Q: What does PBEsol give for Ti3RhPt2 [P4/mmm, No. 123]?
A: The theoretical density is 11.90 g/cm^3, the average nearest-neighbor distance is 2.711 Å, the a is 2.822 Å, the unit cell dimension c is 11.16 Å and the average distance from the Ti site to its 12 nearest neighbors is 2.759 Å.

Task: estimate the MACE-MPA-0 (machine-learned potential) result for Y2TeH4 [R-3m] (remark: without LO-TO splitting).
Answer: highest-frequency Γ mode without LO–TO splitting 1085 cm-1